Computed values

| crystal | space group | system | method | remark | result |
|---|---|---|---|---|---|
| L1₁-ordered PtCu | - | under an applied pressure of 6 GPa | LDA | - | volume 12.8 Å³ per atom |
| CdZn2S3 | I-4m2 | +1.5% biaxial strain in the (001) plane | PBEsol | - | strain energy per atom 1.913 meV per atom; average of the two in-plane principal stresses (tension taken as positive) 1.071 GPa |
| orthorhombic Mo2VSi6 | C222, orthorhombic | using the Ti2VSi6 cell parameters | LAK | - | electronic density of states near the Fermi level (within about 0.2 eV) 0.293 states/eV per atom |
| β-ZrSi | Cmcm | - | LDA | doubtful | average band velocity magnitude at EF 4.716 10⁵ m/s |